Calculated properties

## monoclinic Li2UPu3S6 in C2/m
r2SCAN results
E_form: -1.93 eV per atom

## tetragonal RbSrUO4 in I4mm
r2SCAN+U results
E_form: -3.09 eV per atom

## orthorhombic La3IrSi2 in Pnma
r2SCAN results
E_form: -0.86 eV per atom

## monoclinic ScHf3V8 in Cm
r2SCAN results
E_form: 0.06 eV per atom

## trigonal Sr3Au4In2Ga2 in P-3m1
r2SCAN results
E_form: -0.63 eV per atom

## orthorhombic CsK2TeCl in Cmcm
r2SCAN+rVV10 results
E_form: -1.60 eV per atom

## rhombohedral CaTiO3 in R-3
r2SCAN results
E_form: -3.40 eV per atom
measured: CaTiO3 (Pnma): formation enthalpy = -1660.6 kJ/mol (298 K)

## monoclinic U4Pd11Ga20 in C2/m
r2SCAN results
E_form: -0.57 eV per atom

## CaAgIn2Br5 in Cmc21
r2SCAN+rVV10 results
E_form: -1.18 eV per atom

## rhombohedral Mn2Te2Se in R-3m
r2SCAN+rVV10 results
E_form: -0.56 eV per atom

## cubic Y3GaN in Pm-3m
r2SCAN results
E_form: -1.12 eV per atom

## TlBi2PuO8 in C2/m
r2SCAN results
E_form: -1.54 eV per atom